Calculated properties

* ordinary-density a-SiO$_2$ constructed with a bond-switching algorithm, one CO2 molecule, bottleneck of the migration path in one cell (ring of 7 Si, 7 O), centred 2.5 Å from the nearest unperturbed host atom, with a shortest contact of 2.49 Å between O and O: r2SCAN+rVV10 (remark: not checked against measurements; the glass is a bond-switching model) barrier to permeation (highest point of the easiest path through the glass, relative to the free gas) 0.46 eV, barrier to diffusion (highest point of the easiest path through the glass, relative to the lowest site) 0.95 eV, zero-point correction to the barrier to permeation 0.05 eV